Calculated properties

Mn2FeMoO6 (P1, no. 1) was studied in r2SCAN+U, where its electron effective mass equals 2.10 electron masses.
CaHfSiO5 (C2/c, no. 15) was studied in r2SCAN meta-GGA, where its electron effective mass equals 0.92 electron masses.